Calculated properties

HSE12s gives the monoclinic In3PSb2 (010) surface (Cm) (20.1 Å thick) a valence band maximum below the vacuum level of 4.85 eV.

HSE06 gives Li substituting for Au (next to 9 Au and 3 Cu) in Au5Cu (P-62m) (1 in 30) (remark: doubtful: the average over energy may be far from the value at the Fermi level itself, and can even change the other way) a density of states within about 0.4 eV of the Fermi energy of 0.271 states/eV per atom.

PET-OMAD-S (machine-learned potential) predicts that the orthorhombic Ti3Sn (110) surface (10.0 Å thick) has a γ_surf of 1.57 J m-2.

SOGGA predicts that Se substituting for Sb (site 1 of 2) in Zn2Sn2AsSb3 (C2) (1 in 12) (remark: doubtful: it includes the strain energy of another functional's geometry) has a substitutional energy of -0.29 eV.